vdW-DF2 run on V2Cu3Au (Pm) (remark: doubtful: it includes the strain energy of another functional's geometry) finished: energy of mixing ΔE_mix (reference states: VAu2 and VCu2, both in space group Cmcm) = 17.68 meV/atom